First-principles data

| Compound | Symmetry | System | Method | ΔH_f [eV atom⁻¹] |
|---|---|---|---|---|
| Sc5Ni2Bi | I4/mcm | no spin | r²SCAN | -0.47 |